Calculated properties

When CsCl-type VFe is calculated with r²SCAN, the depth of absorption at 30.4 nm by TDDFT is 20.4 nm, the depth of absorption at 58.4 nm by TDDFT is 8.3 nm, the reflectance at 30.4 nm by TDDFT is 0.35 % and the reflectance at 58.4 nm by TDDFT is 12.0 %.
When Ca<sub>4</sub>IrO<sub>6</sub> in R-3c is calculated with r²SCAN, the depth of absorption at 30.4 nm by TDDFT is 11.1 nm, the depth of absorption at 58.4 nm by TDDFT is 9.8 nm, the reflectance at 30.4 nm by TDDFT is 4.3 % and the reflectance at 58.4 nm by TDDFT is 5.2 %.
When double perovskite Ba<sub>2</sub>MnMoO<sub>6</sub> in Fm-3m is calculated with r²SCAN, the depth of absorption at 30.4 nm by TDDFT is 17.8 nm, the depth of absorption at 58.4 nm by TDDFT is 4.4 nm, the reflectance at 30.4 nm by TDDFT is 0.99 % and the reflectance at 58.4 nm by TDDFT is 18.67 %.
We ran r²SCAN on MgCr<sub>4</sub>Se<sub>8</sub> in F-43m and found that its depth of absorption at 30.4 nm by TDDFT is 161.3 nm, its depth of absorption at 58.4 nm by TDDFT is 17.9 nm, its reflectance at 30.4 nm by TDDFT is 0.12 % and its reflectance at 58.4 nm by TDDFT is 8.5 %.